First-principles data

the reactant complex of the gas-phase insertion WOCl4 + SiCl2 → WO(SiCl3)Cl3, singlet by ωB97M-V//ωB97X-D3(BJ) (remark: not checked against measurements) -> enthalpy at 298 K relative to the separated reactants -33.4 kJ/mol
reactant complex of the gas-phase ligand exchange Si(CH3)3(N(CH3)2) + AlCl3 → SiCl(CH3)3 + Al(N(CH3)2)Cl2, singlet by ωB97M-V//ωB97X-D3(BJ) (remark: not checked against measurements) -> enthalpy at 298 K relative to the separated reactants -171.9 kJ/mol
reactant complex (RC) for the ligand-exchange reaction SnCl<sub>2</sub> + Al(CH<sub>3</sub>)<sub>3</sub> → Sn(CH<sub>3</sub>)Cl + Al(CH<sub>3</sub>)<sub>2</sub>Cl in the gas phase, singlet by PBE0-D3(BJ)//ωB97X-D3(BJ) (remark: not checked against measurements) -> enthalpy at 298 K relative to the separated reactants -24.4 kJ/mol
the reactant complex of the gas-phase reaction SiCl3(CH2CH2CH3) + Si(NH2)3 → SiCl2(CH2CH2CH3) + SiCl(NH2)3, doublet; second reactant: a molecular model of a K centre, which is a threefold Si with an unpaired electron; surface modeled: silicon nitride by ωB97M-V//ωB97X-D3(BJ) (remark: not checked against measurements) -> enthalpy at 298 K relative to the separated reactants -20.0 kJ/mol
the reactant complex of the gas-phase oxidative addition Mo(CO)5 + HCl → MoHCl(CO)5, singlet by ωB97M-V//ωB97X-D3(BJ) (remark: not checked against measurements) -> enthalpy at 298 K relative to the separated reactants -53.4 kJ/mol
pre-reaction adduct of MoO<sub>2</sub>Br<sub>2</sub> and Si(NH<sub>2</sub>)(OSiH<sub>3</sub>)<sub>3</sub> on the gas-phase pathway to MoO(NHSi(OSiH<sub>3</sub>)<sub>3</sub>)(OH)Br<sub>2</sub>, singlet; second reactant: a molecular model of an amino group on oxide; surface modeled: silicon oxynitride by PBE0-D3(BJ)//ωB97X-D3(BJ) (remark: not checked against measurements) -> enthalpy at 298 K relative to the separated reactants -76.8 kJ/mol
ligand-exchange intermediate for TaBr<sub>5</sub>(g) + Al(CH<sub>3</sub>)<sub>2</sub>Cl(g) → TaBr<sub>4</sub>Cl(g) + Al(CH<sub>3</sub>)<sub>2</sub>Br(g), singlet, with both the old and the new bonds by PBE0-D3(BJ)//ωB97X-D3(BJ) (remark: not checked against measurements) -> enthalpy at 298 K relative to the separated reactants -95.8 kJ/mol
reactant complex of the gas-phase protolysis Pt(acac)2 + HCl → Pt(acac)Cl + Hacac, singlet; Hacac: acetylacetone (enol), acac: acetylacetonate by ωB97M-V//ωB97X-D3(BJ) (remark: not checked against measurements) -> enthalpy at 298 K relative to the separated reactants -28.8 kJ/mol
reactant complex of the gas-phase protolysis Rh(CH2CHCHCH2)Cp + HCOOH → Rh(CH2CHCHCH2)(HCOO) + CpH, singlet by r2SCAN-D4//ωB97X-D3(BJ) (remark: not checked against measurements) -> enthalpy at 298 K relative to the separated reactants -36.5 kJ/mol
the reactant complex of the gas-phase oxidative addition Pt(CH3)2(CO) + NH3 → PtH(CH3)2(NH2)(CO), singlet by PBE0-D3(BJ)//ωB97X-D3(BJ) (remark: not checked against measurements) -> enthalpy at 298 K relative to the separated reactants -110.5 kJ/mol
product complex of the gas-phase ligand exchange TiCpCl3 + AlH3 → TiHCpCl2 + AlH2Cl, singlet by r2SCAN-D4//ωB97X-D3(BJ) (remark: not checked against measurements) -> enthalpy at 298 K relative to the separated reactants -125.9 kJ/mol
reactant complex of the gas-phase abstraction Mo(N(CH3)2)4 + H → Mo(CH3NCH2)(N(CH3)2)3 + H2, doublet by ωB97M-V//ωB97X-D3(BJ) (remark: not checked against measurements) -> enthalpy at 298 K relative to the separated reactants -143.0 kJ/mol